DFT results

tetragonal hafnium germanide (Hf2Ge) (I4/mcm), -3% biaxial strain in the (001) plane by r2SCAN+SOC => mean atomic volume 18.4 A^3/atom
orthorhombic La-Ag-Au-In compound LaAg2Au2In (Imm2) by r²SCAN => mean atomic volume 21.2 A^3/atom
trigonal Mg-Y-Ir-Ga compound MgYIr2Ga2 (P-3m1), +1% biaxial strain in the (0001) plane by PBEsol => mean atomic volume 17.4 A^3/atom
tetragonal Y-Ru-In compound YRuIn5 (P4/mmm) by WC => mean atomic volume 22.3 A^3/atom
monoclinic strontium magnesium oxide (Sr5MgO6) (C2/m), +2% biaxial strain in the (100) plane by r²SCAN => mean atomic volume 16.3 A^3/atom
trigonal Pd-Au-Ni-Sn compound PdAuNiSn (P3m1) by WC => mean atomic volume 17.8 A^3/atom
HfZrTa2V4Ge4 (I4mm) by PET-OMat-S (machine-learned potential) => mean atomic volume 16.1 A^3/atom
tetragonal potassium cadmium tin sulfide (K2CdSnS4) (I-4) by LDA => mean atomic volume 26.7 A^3/atom